Ti2Au3 (C2/m) by HSE06 -> DOS near E_F (about ±0.2 eV) 0.534 states/eV per atom, spin polarization near the Fermi level 16.16 %, largest atomic spin magnetic moment 1.303 Bohr magnetons
Cs2KI3 (P-3m1) by PBEsol -> hole effective mass (harmonic mean over directions) 1.241 m_e, polycrystalline shear modulus in the Voigt-Reuss-Hill approximation 4.85 GPa, isotropic Young's modulus in the Voigt–Reuss–Hill (VRH) scheme 12.64 GPa, elastic tensor component C11 16.44 GPa, elastic tensor component C12 5.94 GPa
CsZnTlCl4 (I4mm) by r²SCAN+SOC -> average volume per atom 29.9 Å³ per atom
B5N4As (I-4) by PBEsol -> static dielectric constant 8.3
Ta3Mn (Cmmm) by r2SCAN -> mass density 15.30 g/cm3, ⟨d_NN⟩ 2.595 angstrom, lattice constant a 3.241 angstrom, b 4.655 angstrom, lattice constant c 8.604 angstrom, mean radius of the first coordination shell around the tantalum site 2.930 angstrom
NbAl2 (P2/m) by r2SCAN -> DOS near E_F (about ±0.2 eV) 0.456 states/eV per atom, intraband plasma frequency ω_p (isotropic average) 4.500 eV, orientationally averaged ρλ figure of merit 13.94 10⁻¹⁶ Ω m²
In3SbTe2 (Immm), at 0.5 GPa by SevenNet-0 (machine-learned potential) -> average volume per atom 30.0 Å³ per atom
Al4NP2As (Pmm2) by r²SCAN+rVV10+SOC -> average volume per atom 17.8 Å³ per atom
SnSi4C5 (I-4m2) by PBEsol -> θ_D from the mean sound velocity 881.1 K
VInF3 (Pm-3m) by WC -> magnetization M 0.00 μB per atom
SbTeSe4 (P2/m) by LDA (remark: doubtful: the cell and its end members may not have kept one structure) -> E_mix (ref. SbTe5 and SbSe5, both P2/m) -31.60 meV/atom
MgHgS2 (R-3m), +1% biaxial strain in the (0001) plane by r²SCAN+D3(BJ) -> static dielectric constant 8.0